First-principles data

MoVTiSi6 (P2, no. 3) by PET-MAD-S 1.6 (machine-learned potential) → arithmetic mean of the Voigt and Reuss shear moduli 148.3 GPa, Young's modulus (Voigt–Reuss–Hill average) 344.5 GPa
rock-salt CaS (Fm-3m, no. 225) by PET-OMAD-S (machine-learned potential) → arithmetic mean of the Voigt and Reuss shear moduli 40.14 GPa, Young's modulus (Voigt–Reuss–Hill average) 98.94 GPa, C11 134.7 GPa, C12 25.07 GPa, C44 32.52 GPa, ν (Hill average) 0.232
D022 Al3Hf (I4/mmm, no. 139) by MACE-MPA-0 (machine-learned potential) → arithmetic mean of the Voigt and Reuss shear moduli 91.32 GPa, Young's modulus (Voigt–Reuss–Hill average) 217.9 GPa, C11 210.9 GPa, C12 114.5 GPa, C13 47.69 GPa, C33 227.4 GPa
AlGa5N6 (R3, no. 146) by GFN1-xTB (tight binding) → arithmetic mean of the Voigt and Reuss shear moduli 52.00 GPa, Young's modulus (Voigt–Reuss–Hill average) 132.5 GPa, C11 174.4 GPa, C12 64.79 GPa, C13 50.31 GPa, C33 198.9 GPa
BiAgCs2Cl6 (P4/mmm, no. 123) by MACE-MPA-0 (machine-learned potential) → arithmetic mean of the Voigt and Reuss shear moduli 6.66 GPa, Young's modulus (Voigt–Reuss–Hill average) 17.57 GPa, C11 53.85 GPa, C12 9.27 GPa, C13 6.48 GPa, C33 16.56 GPa
PbCdSe2 (R-3m, no. 166) by MACE-MPA-0 (machine-learned potential) → arithmetic mean of the Voigt and Reuss shear moduli 19.51 GPa, Young's modulus (Voigt–Reuss–Hill average) 51.71 GPa, C11 74.41 GPa, C12 38.59 GPa, C13 36.46 GPa, C33 72.59 GPa
monoclinic InSe (C2/m) by PET-OMAD-S+D3(BJ) (machine-learned potential) → arithmetic mean of the Voigt and Reuss shear moduli 19.61 GPa, Young's modulus (Voigt–Reuss–Hill average) 51.84 GPa, energy relative to the P-6m2 phase -32.23 meV/atom
HfZrTi2S8 (Pm) by MACE-MPA-0 (machine-learned potential) → arithmetic mean of the Voigt and Reuss shear moduli 33.07 GPa, Young's modulus (Voigt–Reuss–Hill average) 86.21 GPa
PbGe3Se3Te (P4/mmm, no. 123) by MACE-MPA-0 (machine-learned potential) → arithmetic mean of the Voigt and Reuss shear moduli 27.16 GPa, Young's modulus (Voigt–Reuss–Hill average) 69.15 GPa, C11 132.8 GPa, C12 9.96 GPa, C13 11.22 GPa, C33 126.4 GPa
SnZnO3 (R32, no. 155) by SevenNet-l3i5 (machine-learned potential) → arithmetic mean of the Voigt and Reuss shear moduli 48.50 GPa, Young's modulus (Voigt–Reuss–Hill average) 131.4 GPa, C11 241.4 GPa, C12 136.3 GPa, C13 95.26 GPa, C33 227.9 GPa
CdHg4S5 (R3m) by Stillinger-Weber (force field) → arithmetic mean of the Voigt and Reuss shear moduli 27.19 GPa, Young's modulus (Voigt–Reuss–Hill average) 71.84 GPa, C11 106.5 GPa, C12 48.56 GPa, C13 45.51 GPa, C33 110.7 GPa
CoCu (P4/nmm) by PET-OMat-S (machine-learned potential) → arithmetic mean of the Voigt and Reuss shear moduli 68.37 GPa, Young's modulus (Voigt–Reuss–Hill average) 179.8 GPa, C11 276.6 GPa, C12 75.67 GPa, C13 137.6 GPa, C33 204.9 GPa
W2NbC2N (P3m1, no. 156) by PET-OMat-S (machine-learned potential) → arithmetic mean of the Voigt and Reuss shear moduli 240.2 GPa, Young's modulus (Voigt–Reuss–Hill average) 586.9 GPa, C11 656.3 GPa, C12 198.0 GPa, C13 160.7 GPa, C33 823.9 GPa
In3NPAs (P3m1) by PET-MAD-S 1.6 (machine-learned potential) → arithmetic mean of the Voigt and Reuss shear moduli 30.78 GPa, Young's modulus (Voigt–Reuss–Hill average) 81.19 GPa, C11 119.0 GPa, C12 51.58 GPa, C13 46.37 GPa, C33 148.7 GPa
CuAu-type PtNi by EAM (force field) → arithmetic mean of the Voigt and Reuss shear moduli 57.15 GPa, Young's modulus (Voigt–Reuss–Hill average) 157.5 GPa, C11 301.1 GPa, C12 155.0 GPa, C13 195.6 GPa, C33 239.7 GPa
IrRuMo2O8 (Cmmm, no. 65) by SevenNet-0 (machine-learned potential) (remark: doubtful: it relaxed to a cell whose proportions differ from the given one's by over 8%) → arithmetic mean of the Voigt and Reuss shear moduli 55.45 GPa, Young's modulus (Voigt–Reuss–Hill average) 154.4 GPa, ν (Hill average) 0.393, longitudinal wave speed cL in a polycrystal 6.505 km s⁻¹, transverse acoustic velocity vT in polycrystalline form 2.737 km s⁻¹, θD from the mean sound velocity 408.7 K